Computed values

When the gas-phase reaction ZnF2 + NH3 → ZnF(NH2) + HF is calculated with transition-state theory on CCSD(T)//PBE0-D3(BJ) (remark: not checked against measurements; the saddle lies below the separated products; the reactants first form a complex; the barrier from the reactants' complex may be much higher), the base-10 logarithm of the per-molecule reaction rate in s⁻¹ at 200 °C and p(co-reactant) = 100 Pa is 4.2, the base-10 logarithm of the per-molecule reaction rate in s⁻¹ at 300 °C and p(co-reactant) = 100 Pa is 4.8 and the base-10 logarithm of the per-molecule reaction rate in s⁻¹ at 400 °C and p(co-reactant) = 100 Pa is 4.7.

When wurtzite-structure GaN with 25% of its cation sites occupied by Sb (fully relaxed, single Ga36Sb12N48 SQS, single domain) is calculated with r2SCAN+rVV10 (remark: this method missed its lab check; functionals disagree widely), the piezoelectric coefficient d33 is -2.4 pm/V and the d33,f (clamped film, along c) is -1.08 pm/V.